Simulation summary

With harmonic transition-state theory on r2SCAN+rVV10//rev-vdW-DF2, we obtain for AlH2(Me-amd)* → AlH2* + Me-amd* on RuAl(110) (Al/Ru termination) (Me-amd: N,N'-dimethylacetamidinate) (remark: the same calculation in rev-vdW-DF2 missed its lab check on barriers; only an estimate, as no saddle converged; the slab's lower magnetic state isn't used; further bonds break past the saddle) a log10 k_fwd (s⁻¹) at 200 °C of -6.3, a log10 k_fwd (s⁻¹) at 300 °C of -3.5, a log10 k_fwd (s⁻¹) at 400 °C of -1.5, a log10(k_rev/s⁻¹) at 300 °C, per site at unit coverages of 6.4 and a log10 of the reaction probability per incident gas molecule at 300 °C of 0.0. With r2SCAN + transition-state theory with r2SCAN vibrations, we obtain for the Si vacancy on the Si-terminated (101) surface of C11b WSi2 (ideal cut, lowest-energy termination) (remark: this method missed its lab check on pure metals' adatoms; this ideal face wouldn't be stable in equilibrium; may not be converged with the cell's size) a log10 surface mass diffusivity δD [cm³/s], stoichiometric crystal, across [010], 100 °C of -57.4, a log10 surface mass diffusivity δD [cm³/s], stoichiometric crystal, across [010], 300 °C of -40.2 and a log10 surface mass diffusivity δD [cm³/s], stoichiometric crystal, across [010], 400 °C of -35.4. Calculations on N on O's site next to interstitial Li in beta-Ga2O3 in C2/m (charge +1, spin 1/2, on the O site with 3 Ga at a mean 1.87 Å, about C1 symmetry, nucleus: Ga with 4 O at 1.82 to 1.88 Å, 3.41 Å from the atom with the most spin) with HSE06 (remark: the isotropic part lacks core polarization) yield a gallium-69 hyperfine parameter along the principal axis of weakest coupling of -5.58 MHz, an intermediate-magnitude principal value of the ⁶⁹Ga hyperfine tensor of -6.73 MHz and a gallium-69 hyperfine parameter along the principal axis of strongest coupling of -6.73 MHz. Calculations on a Zn atom (bonded to 3 O and 1 H; to 5 O without the defect; 1.72 Å from the defect) at an O vacancy holding one H (charge +1; as H on metal; the missing O was bonded to 1 Ga and 3 Zn; nearest metals Zn at 1.7 Å, Zn at 2.3 Å, Zn at 2.5 Å, Zn at 2.6 Å and Ga at 3.3 Å) in amorphous Ga-Zn mixed oxide with a molar Ga-to-Zn ratio of 1:2 with LAK on r2SCAN geometries (remark: such values missed their lab check; a learned potential made the glass; includes a lasting rearrangement of the glass) yield a ⁶⁷Zn quadrupolar coupling constant C_Q of 7.1 MHz. Calculations on the reaction Si3H8* → SiH3SiHSiH3* + H* on Si-terminated IrSi(011) (axes b < a < c) precovered with 7.6 Si per nm² (1.57 nm² cell) with RPBE//rev-vdW-DF2 (remark: not checked against measurements) yield a reaction energy for separately adsorbed reactants and products of -1.01 eV. Calculations on an ordered monolayer of the carboxylic acid C7HF5O2 (R-COOH → RCOO* + H*, R = pentafluorophenyl, H* on a surface anion) on bare monoclinic HfO2(001) (2.53 molecules per nm², 2 per cell) with rev-vdW-DF2 (remark: not checked against measurements; the surface may rebuild to a lower form; includes a rearrangement of the surface) yield a reaction energy per molecule relative to the uncoated surface and gas-phase molecules (negative = favorable) of -3.04 eV and a reaction energy per unit area relative to the uncoated surface and gas-phase molecules (negative = favorable) of -7.7 eV/nm². Calculations on a surface Si atom (bonded to H and 2 Si; level with the adsorbate-free surface's top heavy atom) beside adsorbed atomic Cl on H-terminated Si(100)-(2×1) (one H per dimer atom) (coverage 0.85 per nm²) with HSE06 ΔSCF on r2SCAN+rVV10 geometries (remark: its lab check passed, but had no case like this; a bond of the surface opens) yield a Si 2p3/2 binding energy (referenced to the vacuum level of the adsorbate-free surface, calibrated to one measured line) of 104.09 eV and a Si 2p3/2 BE shift from the substrate signal of 0.18 eV. Calculations on a Ga atom (bonded to 4 O; 3.47 Å from the defect) at an O vacancy holding one H (charge -1; as H on metal; the missing O was bonded to 2 Ga and 1 Zn; nearest metals Ga at 1.5 Å, Ga at 1.6 Å, Zn at 2.0 Å, Ga at 3.5 Å and Zn at 3.5 Å) in amorphous In-Ga-Zn oxide (In:Ga:Zn = 1:3:2) with r2SCAN (remark: not checked against measurements; a learned potential made the glass; metals trap two of the electrons, and in HSE06 such forms are almost never as stable as charge +1; without the cell's charged background, about 0.2 eV higher per unit of positive charge; with the core hole its sign may differ) yield a Ga 1s XPS binding energy shift (initial-state approximation) referenced to the mean of all Ga sites in the defect-free film of 0.00 eV and an initial-state ΔBE(Ga 1s) vs. the same atom without the defect of -0.01 eV.